First-principles data

formula  system  method  remark  energy relative to adsorbed O [eV]
oxygen interstitial in the subsurface region of Al3Ta(110) (Al-terminated)  O adlayer at 4.3 at./nm² (3 at./cell), most weakly held atom buried at its energetically preferred site no more than 2.15 Å down, rest of the layer still on the surface  RPBE on rescaled rev-vdW-DF2 geometries  the same calculation in rev-vdW-DF2 missed its lab check on pure metals  2.06